## Cs4AsP5 in Cm
PET-OMat-S (machine-learned potential) results
bulk modulus K: 13 GPa

## VIrRh4 in Cmmm
optPBE-vdW results
atomic volume: 14.1 Å³/atom

## monoclinic CaLa3Rh4Sn8 in Cm, no. 8
DFT-r2SCAN results
avg. distance from Ca to its 13 NNs: 3.430 Å
avg. distance from La to its 13 NNs: 3.444 Å

## hexagonal barium disilicide in P6/mmm, no. 191
DFT-PBEsol results
electronic density of states near the Fermi level (within about 0.4 eV): 0.527 states/eV per atom

## orthorhombic ordered Cs0.5Rb1.5CdSnTe4 in P222, no. 16
DFT-HSE06 results
ΔH_mix relative to Rb2CdSnTe4 (I-42m) and Cs2CdSnTe4 (I-42m): 1.712 meV per atom

## Sc3As2S in Immm, (010) surface, 8.0 Å film
HSE03 results
electronic density of states near the Fermi level (within about 0.2 eV): 0.272 states/eV per atom

## trigonal BeCdHgS3 in P3m1, no. 156, (11-20) facet, slab thickness = 3.9 Å
DFT-r2SCAN results
conduction band minimum below the vacuum level: 3.74 eV

## Ti4O5 in I4/m, Ag substituting for Ti, 1 in 16
DFT-HSE06 results
remark: doubtful: the cell isn't fully relaxed
substitutional energy: 3.91 eV